Computed values

According to r2SCAN, a Zn atom (bonded to 4 O; 3.27 Å from the defect) at interstitial H (charge +1; as a hydroxyl; nearest metals Zn at 2.5 Å, In at 2.6 Å, Ga at 2.9 Å, Zn at 2.9 Å and Zn at 3.1 Å) in a-InGaZnO4 obtained at a quenching rate of 3 K ps⁻¹ (remark: such values missed their lab check; a learned potential made the glass; includes a lasting rearrangement of the glass) has a ⁶⁷Zn NQCC (C_Q) of 21.3 MHz and an asymmetry ηQ of the quadrupole coupling tensor of 0.41.